First-principles data

[r²SCAN] Pd5AlI2, Te substituting for I in a sheet, 1 in 8 (remark: doubtful): WF = 4.61 eV
[r2SCAN+D3(BJ)-ATM] AuBe in P213, (001) surface, 7.0 Å film: WF = 4.88 eV
[LDA] costibite CoSbS in Pmn21, (100) surface, 9.0 Å film: WF = 5.05 eV
[LDA] (010)-oriented orthorhombic ordered Zr0.5Ti0.5Si2 surface in Amm2, slab thickness = 5.4 Å: WF = 4.34 eV